The point defect Ni_Ti in anatase titanium dioxide (charge +1, spin 1/2, about Cs symmetry, nucleus: Ni with 6 O at 1.84 to 1.88 Å, part of the defect, 1.84 Å from the atom with the most spin) was studied in DD-PBE0 on HSE06 geometries (remark: not checked against measurements; a lower, rearranged state exists), where its CQ(⁶¹Ni) equals -10.9 MHz.